1. Ag₅Ba₆ in #71, (121) slab: DFT (r2SCAN) surface energy γ 0.43 J m-2
2. Cr₄Fe₂O₁₅ in #1, (10-1) slab: r2SCAN+U+rVV10 surface energy γ 0.31 J m-2